Q: What does vdW-DF-cx give for MgLiRbSe2 (space group I-4m2) (remark: without LO-TO splitting)?
A: The top zone-centre optical mode is 388 1/cm.

Task: estimate the r2SCAN result for NbLiSe3 (space group R3c) (remark: without LO-TO splitting).
Answer: top zone-centre optical mode 310 1/cm

Task: estimate the PBEsol result for Cu3O (space group P-31m) (at 6 GPa) (remark: without LO-TO splitting).
Answer: top zone-centre optical mode 456 1/cm

Task: estimate the PBEsol result for SnPd3 (space group Pmmn) (on the lattice of Ag3Sn) (remark: without LO-TO splitting).
Answer: top zone-centre optical mode 139 1/cm

Task: estimate the PBEsol result for Al4N3P (space group Pm) (remark: without LO-TO splitting).
Answer: top zone-centre optical mode 710 1/cm

Q: What does PBEsol give for Al2InN3 (space group Cmc21) (remark: without LO-TO splitting)?
A: The top zone-centre optical mode is 709 1/cm.

Q: What does r2SCAN give for W3Ta (space group Immm) (+2% biaxial strain in the (001) plane) (remark: without LO-TO splitting)?
A: The top zone-centre optical mode is 210 1/cm.

Q: What does r2SCAN+D3(BJ)-ATM give for TlBi2O4F (space group C2/m) (remark: without LO-TO splitting)?
A: The top zone-centre optical mode is 485 1/cm.

Q: What does PBEsol give for Cu2HgTiS4 (space group I-42m) (remark: without LO-TO splitting)?
A: The top zone-centre optical mode is 410 1/cm.

Q: What does PBEsol give for ordered Sr0.5Ca0.5PdGa (space group P-3m1) (on the lattice of SrCaAu2Ga2) (remark: without LO-TO splitting)?
A: The top zone-centre optical mode is 213 1/cm.

Q: What does SG4 give for Cd3HgS4 (space group R3m) (remark: without LO-TO splitting)?
A: The top zone-centre optical mode is 294 1/cm.

Task: estimate the PET-OMAD-S (machine-learned potential) result for In4CdP4S (space group R3m) (remark: without LO-TO splitting).
Answer: top zone-centre optical mode 326 1/cm

Q: What does r2SCAN give for SnPb3S4 (space group R-3m) (on the lattice of Pb3SnSe4) (remark: without LO-TO splitting)?
A: The top zone-centre optical mode is 211 1/cm.

Task: estimate the PBEsol result for antiperovskite InCo3N (remark: without LO-TO splitting).
Answer: top zone-centre optical mode 527 1/cm

Task: estimate the r2SCAN result for ordered Mg0.2Cd0.4Hg0.4Se (space group I-4m2) (-3.6% uniaxial strain along [110]) (remark: without LO-TO splitting).
Answer: top zone-centre optical mode 300 1/cm

Task: estimate the PBEsol result for Cs2GeF2Cl4 (space group I4/mmm) (+3% biaxial strain in the (001) plane, other dimensions held) (remark: without LO-TO splitting).
Answer: top zone-centre optical mode 582 1/cm